Calculated properties

Q: What does r²SCAN give for a (001)-oriented orthorhombic Sr2SnO4 surface (Cmce, no. 64) (outermost layer a half layer of O, subsurface O)?
A: The filled surface-state level above E_v is 0.31 eV, the lowest empty surface level below the bottom of the conduction band is 0.49 eV and the scalar surface stress ½ Tr f (positive if tensile) is 0.7 N/m.

Q: What does r²SCAN give for a (20-1)-oriented brannerite-type MgV2O6 surface (outermost layer O, subsurface V)?
A: The filled surface-state level above E_v is 0.33 eV and the scalar surface stress ½ Tr f (positive if tensile) is 0.7 N/m.

Q: What does r²SCAN give for the (001) surface of DyTaO4 (P2/c) (ending in O over O and DyTa) (remark: 4f levels left out)?
A: The filled surface-state level above E_v is 0.39 eV and the scalar surface stress ½ Tr f (positive if tensile) is 3.2 N/m.

Task: estimate the r²SCAN result for a (010)-oriented aeschynite-type CaTa2O6 surface (outermost layer a half layer of CaO2, subsurface O).
Answer: filled surface-state level above E_v 0.33 eV and scalar surface stress ½ Tr f (positive if tensile) 0.8 N/m

Q: What does r²SCAN give for the (001) surface of Sr2P6O17 (P21) (ending in O over PO3 (out of PO4), half a plane of P, O (out of PO4) and Sr)?
A: The filled surface-state level above E_v is 1.24 eV, the lowest empty surface level below the bottom of the conduction band is 0.41 eV and the scalar surface stress ½ Tr f (positive if tensile) is -0.4 N/m.

Q: What does r²SCAN give for a (100)-oriented orthorhombic Gd2GeO5 surface (Pnma, no. 62) (outermost layer Ge, subsurface O, a half layer of O, a half layer of O and Gd)?
A: The filled surface-state level above E_v is 0.34 eV, the lowest empty surface level below the bottom of the conduction band is 2.31 eV and the scalar surface stress ½ Tr f (positive if tensile) is 1.7 N/m.

Q: What does r²SCAN give for a (110)-oriented monoclinic FeCr2Se4 surface (C2/m, no. 12) (outermost layer Se, subsurface Cr)?
A: The filled surface-state level above E_v is 0.15 eV and the scalar surface stress ½ Tr f (positive if tensile) is 0.6 N/m.

Q: What does r²SCAN give for a (010)-oriented orthorhombic K3LiSi4 surface (Pnma, no. 62) (outermost layer a half layer of Li, subsurface K)?
A: The filled surface-state level above E_v is 0.13 eV, the lowest empty surface level below the bottom of the conduction band is 0.38 eV and the scalar surface stress ½ Tr f (positive if tensile) is 0.4 N/m.

Q: What does r2SCAN+U give for the (10-14) surface of MoF3 (R-3c) (ending in F over MoF)?
A: The filled surface-state level above E_v is 0.51 eV, the lowest empty surface level below the bottom of the conduction band is 0.75 eV and the scalar surface stress ½ Tr f (positive if tensile) is 0.5 N/m.

Task: estimate the r²SCAN result for a (110)-oriented triclinic KTi2H2F11 surface (P-1, no. 2) (outermost layer F (out of 3 F), subsurface H, F, 2 F (out of 3 F) and K).
Answer: filled surface-state level above E_v 0.13 eV and scalar surface stress ½ Tr f (positive if tensile) 0.1 N/m

Task: estimate the r²SCAN result for a (010)-oriented orthorhombic MgZnS2 surface (Pmc21, no. 26) (outermost layer ZnS, subsurface MgS).
Answer: filled surface-state level above E_v 0.19 eV and scalar surface stress ½ Tr f (positive if tensile) 0.0 N/m

Task: estimate the r²SCAN result for a (100)-oriented monoclinic Ca2Mg2As3 surface (C2/m, no. 12) (outermost layer Ca, subsurface As).
Answer: filled surface-state level above E_v 0.15 eV and scalar surface stress ½ Tr f (positive if tensile) 0.0 N/m

Task: estimate the r²SCAN result for a (100)-oriented tetragonal K3Zn2F7 surface (I4/mmm, no. 139) (outermost layer K3Zn2F7, subsurface K3Zn2F7).
Answer: filled surface-state level above E_v 0.17 eV, lowest empty surface level below the bottom of the conduction band 0.12 eV and scalar surface stress ½ Tr f (positive if tensile) 0.8 N/m

Task: estimate the r2SCAN+U result for a (021)-oriented monoclinic Cu2NiO4 surface (C2/c, no. 15) (outermost layer a half layer of O, subsurface a half layer of Cu, a half layer of O and O).
Answer: filled surface-state level above E_v 0.39 eV and scalar surface stress ½ Tr f (positive if tensile) 1.1 N/m

Q: What does r2SCAN+rVV10 give for the (010) surface of C8H12Li2N2O13 (P21/m) (ending in 2 H over C2HO2)?
A: The filled surface-state level above E_v is 0.33 eV and the scalar surface stress ½ Tr f (positive if tensile) is 0.3 N/m.

Q: What does r2SCAN+rVV10 give for a (011)-oriented cotunnite-type EuCl2 surface (outermost layer Cl, subsurface Cl and Eu)?
A: The filled surface-state level above E_v is 0.17 eV and the scalar surface stress ½ Tr f (positive if tensile) is 0.4 N/m.

Q: What does r²SCAN give for the (100) surface of RbLi6(BO3)2F (Pnma) (ending in Li4O2 over F)?
A: The filled surface-state level above E_v is 0.27 eV and the scalar surface stress ½ Tr f (positive if tensile) is 0.0 N/m.

Task: estimate the r²SCAN result for a (110)-oriented double perovskite Ba2CaTeO6 surface (outermost layer 2 O, subsurface Ba2CaTeO2).
Answer: filled surface-state level above E_v 0.44 eV, lowest empty surface level below the bottom of the conduction band 0.72 eV and scalar surface stress ½ Tr f (positive if tensile) 0.0 N/m

Task: estimate the r²SCAN result for a (11-20)-oriented hexagonal YGaO3 surface (P63cm, no. 185) (outermost layer O, subsurface Ga3O5).
Answer: filled surface-state level above E_v 0.37 eV and scalar surface stress ½ Tr f (positive if tensile) 1.3 N/m

Task: estimate the r²SCAN result for a (110)-oriented tetragonal Al2S3 surface (outermost layer a half layer of Al3S6, subsurface Al).
Answer: filled surface-state level above E_v 0.20 eV and scalar surface stress ½ Tr f (positive if tensile) 0.9 N/m

Task: estimate the r2SCAN+rVV10 result for a (011)-oriented triclinic Ca(H2SO4)2(HSO4)2 surface (P-1, no. 2) (outermost layer O (out of SO3), subsurface H, SO2 (out of SO3) and O).
Answer: filled surface-state level above E_v 0.64 eV and scalar surface stress ½ Tr f (positive if tensile) 0.1 N/m

Task: estimate the r²SCAN result for a (101)-oriented orthorhombic CaY2O4 surface (Pnma, no. 62) (outermost layer O (out of YO), subsurface O, Y (out of YO) and Ca).
Answer: filled surface-state level above E_v 0.36 eV, lowest empty surface level below the bottom of the conduction band 0.20 eV and scalar surface stress ½ Tr f (positive if tensile) 1.5 N/m

Task: estimate the r2SCAN+U result for a (110)-oriented tetragonal Sr2AlMoO6 surface (I4/mmm, no. 139) (outermost layer a half layer of Sr2O2, subsurface AlMoO4 and Sr2O2).
Answer: filled surface-state level above E_v 0.52 eV and scalar surface stress ½ Tr f (positive if tensile) 0.4 N/m

Task: estimate the r²SCAN result for a (010)-oriented triclinic Ba3Ge2B6O16 surface (P-1, no. 2) (outermost layer Ba, subsurface O).
Answer: filled surface-state level above E_v 0.39 eV and scalar surface stress ½ Tr f (positive if tensile) -0.8 N/m

Q: What does r²SCAN give for a (10-10)-oriented trigonal Sr5Nb4O15 surface (P-3c1, no. 165) (outermost layer O, subsurface Sr2NbO2)?
A: The filled surface-state level above E_v is 0.18 eV and the scalar surface stress ½ Tr f (positive if tensile) is -0.2 N/m.

Task: estimate the r²SCAN result for a (11-1)-oriented monoclinic CuTaO3 surface (C2/m, no. 12) (outermost layer Cu, subsurface O).
Answer: filled surface-state level above E_v 0.12 eV and scalar surface stress ½ Tr f (positive if tensile) 0.1 N/m

Task: estimate the r²SCAN result for the (010) surface of BaO3 (Aea2) (ending in O over BaO).
Answer: filled surface-state level above E_v 0.14 eV and scalar surface stress ½ Tr f (positive if tensile) 0.7 N/m

Task: estimate the r²SCAN result for a (101)-oriented tetragonal EuAsO4 surface (I41/amd, no. 141) (outermost layer Eu, subsurface 2 O).
Answer: filled surface-state level above E_v 0.15 eV and scalar surface stress ½ Tr f (positive if tensile) 0.5 N/m

Task: estimate the r²SCAN result for a (100)-oriented monoclinic Na3AlS3 surface (P21/c, no. 14) (outermost layer S, subsurface Na).
Answer: filled surface-state level above E_v 0.27 eV, lowest empty surface level below the bottom of the conduction band 0.13 eV and scalar surface stress ½ Tr f (positive if tensile) 0.1 N/m

Task: estimate the r²SCAN result for a (110)-oriented orthorhombic ZnTa2O6 surface (Imm2, no. 44) (outermost layer a half layer of O, subsurface O and Ta).
Answer: filled surface-state level above E_v 0.11 eV and scalar surface stress ½ Tr f (positive if tensile) -2.6 N/m

Q: What does r2SCAN+rVV10 give for a (10-10)-oriented trigonal AgC2N3 surface (P3121, no. 152) (outermost layer N, subsurface C, a half layer of C2N2, N, Ag and N)?
A: The filled surface-state level above E_v is 0.35 eV and the scalar surface stress ½ Tr f (positive if tensile) is 0.0 N/m.

Q: What does r2SCAN+rVV10 give for a (001)-oriented monoclinic BaGeS3 surface (P21/c, no. 14) (outermost layer BaS, subsurface S)?
A: The filled surface-state level above E_v is 0.39 eV and the scalar surface stress ½ Tr f (positive if tensile) is -0.1 N/m.